DFT results

According to DFT-r2SCAN, Nb2VCAs (Cmcm) has an enthalpy of formation of -0.7 eV per atom.